Calculated properties

r2SCAN run on Pd2In in #62 finished: superconducting temperature at other mu star (0.10) = 0.00 K, superconducting temperature at other mu star (0.16) = 0.00 K
r2SCAN run on Pb2Ge(SeO3)4 in #14 finished: mean phonon frequency (Pb) = 75 cm-1, mean phonon frequency (Ge) = 267 cm-1, mean phonon frequency (Se) = 253 cm-1, mean phonon frequency (O) = 431 cm-1
r2SCAN+rVV10 run on Mg4TeSe2S in #115, temperature: 300 K finished: lattice thermal conductivity (a) = 11 W/(m K), lattice thermal conductivity (b) = 11 W/(m K), lattice thermal conductivity (c) = 6.2 W/(m K)
r2SCAN run on BiGaO3 in Cm finished: powder d = 7.58 pm/V, largest d with pump and harmonic polarised alike = 12.4 pm/V, Miller ratio = 0.112 pm/V